| Crystal | Space group | System | Functional | Remark | Result |
|---|---|---|---|---|---|
| NbP | P63/mmc | - | GGA-PBE | - | electronic density of states near the Fermi level (within about 0.2 eV) 0.522 states/eV per atom; mean magnitude of the group velocity on the Fermi surface 4.184 10⁵ m/s; ΔE (vs. I41md phase) 451.0 meV/atom; G_Hill 39.67 GPa; isotropic Young's modulus in the Voigt–Reuss–Hill (VRH) scheme 108.6 GPa; VRH Poisson's ratio 0.368 |
| PtCoNi₆ | #166 | - | GGA-PBE | - | electronic density of states near the Fermi level (within about 0.2 eV) 1.478 states/eV per atom; spin polarization near E_F -61.40 %; largest atomic spin magnetic moment 1.925 Bohr magnetons |
| MnCoPt₃Pd₃ | #115 | [001] axis strained by -3.6%, remaining dimensions unchanged | GGA-PBEsol | - | electronic density of states near the Fermi level (within about 0.2 eV) 1.314 states/eV per atom; spin polarization near E_F -34.62 %; largest atomic spin magnetic moment 3.886 Bohr magnetons |
| WPt | #123 | -4.5% strain applied along the [110] axis | GGA-PBE | - | electronic density of states near the Fermi level (within about 0.2 eV) 0.706 states/eV per atom; mean magnitude of the group velocity on the Fermi surface 4.648 10⁵ m/s; strain energy 19.57 meV/atom; uniaxial stress (tension positive) -8.264 GPa |
| SnGe | #186 | -1.2% strain applied along the [0001] axis | DFT-LDA | - | electronic density of states near the Fermi level (within about 0.2 eV) 0.026 states/eV per atom; strain energy 1.491 meV/atom; uniaxial stress (tension positive) -1.481 GPa |
| HfTiSi₄ | #38 | [001] axis strained by -1.5%, remaining dimensions unchanged | GGA-PBE | doubtful: the average over energy may be far from the value at the Fermi level itself, and can even change the other way | electronic density of states near the Fermi level (within about 0.2 eV) 0.240 states/eV per atom |
| CsCl-type LiAu | Pm-3m | +2.4% shear strain between [001] and [110] | GGA-PBEsol | - | electronic density of states near the Fermi level (within about 0.2 eV) 0.243 states/eV per atom; mean magnitude of the group velocity on the Fermi surface 11.14 10⁵ m/s; strain energy 1.323 meV/atom; shear stress 1.210 GPa |
| CuNi₃Al₄ | #123 | - | GGA-PBEsol | - | electronic density of states near the Fermi level (within about 0.2 eV) 0.310 states/eV per atom |
| WTiO₄ | #65 | +0.5% strain applied along the [001] axis | GGA-PBEsol | - | electronic density of states near the Fermi level (within about 0.2 eV) 0.591 states/eV per atom; strain energy 0.224 meV/atom; uniaxial stress (tension positive) 1.471 GPa |
| AgBa3N | P63/mmc | - | MS2 | doubtful | electronic density of states near the Fermi level (within about 0.2 eV) 0.780 states/eV per atom |
| PtNi₅ | #47 | -3% strain applied along the [001] axis | GGA-PBEsol | - | electronic density of states near the Fermi level (within about 0.2 eV) 1.652 states/eV per atom; spin polarization near E_F -75.44 %; largest atomic spin magnetic moment 0.685 Bohr magnetons |
| BiI | #225 | - | r2SCAN+rVV10 | - | electronic density of states near the Fermi level (within about 0.2 eV) 0.797 states/eV per atom; mean magnitude of the group velocity on the Fermi surface 11.06 10⁵ m/s; ΔE (vs. C2/m phase) 655.3 meV/atom |